Calculated properties

wurtzite GaN (P63mc), In on Ga's site next to a vacancy of Ga, charge -2, spin 1/2, about Cs symmetry
functional: PBEsol on HSE06 geometries
combined contribution of all gallium atoms to the net spin magnetisation: 0.00 electrons
combined contribution of all indium atoms to the net spin magnetisation: 0.00 electrons
combined contribution of all nitrogen atoms to the net spin magnetisation: 1.00 electrons